Calculated properties

unsupported (110) nanosheet comprising 8 cationic layers of m-HfO₂ (P21/c), with 5 adsorbed H₂O per face in a 38 Å² surface unit cell by r2SCAN+rVV10 (remark: not checked against measurements) -> effective co-ordination number of cation layer 1, counting inwards from each face and averaging the two 6.7, effective co-ordination number of cation layer 2, counting inwards from each face and averaging the two 6.8, effective co-ordination number of cation layer 3, counting inwards from each face and averaging the two 6.8, effective co-ordination number of cation layer 4, counting inwards from each face and averaging the two 6.8
free-standing ZrO₂ slab (parent phase: tetragonal P42/nmc, orientation: (001), cation layers: 8), indexed with a = 3.6 Å, b = 3.6 Å, c = 5.2 Å, 2 × (O → 2 F) per 26 Å² surface cell on each side by r2SCAN+rVV10 (remark: not checked against measurements; the film left that phase as it relaxed, and what it became depends on the search) -> effective co-ordination number of cation layer 1, counting inwards from each face and averaging the two 7.5, effective co-ordination number of cation layer 2, counting inwards from each face and averaging the two 6.8, effective co-ordination number of cation layer 3, counting inwards from each face and averaging the two 7.2, effective co-ordination number of cation layer 4, counting inwards from each face and averaging the two 7.1
free-standing Hf₀.₅Zr₀.₅O₂ slab (parent phase: tetragonal P42/nmc, orientation: (100), cation layers: 8), layered order with alternate Hf and Zr planes, 3.6 × 3.6 × 5.2 Å reference cell for indices, -1.5% biaxial lattice strain, no surface passivation by r2SCAN+rVV10 (remark: not checked against measurements; the film left that phase as it relaxed, and what it became depends on the search) -> effective co-ordination number of cation layer 1, counting inwards from each face and averaging the two 5.7, effective co-ordination number of cation layer 2, counting inwards from each face and averaging the two 6.7, effective co-ordination number of cation layer 3, counting inwards from each face and averaging the two 6.5, effective co-ordination number of cation layer 4, counting inwards from each face and averaging the two 6.55